Calculated properties

Calculations on the (010) surface of Ta3NbS8 [Imm2] with r2SCAN+rVV10 yield a surface energy of 0.20 J/m².

Calculations on a (0001) slab of rhombohedral Sc4CO3 [R-3m] with r²SCAN yield a surface energy of 1.33 J/m².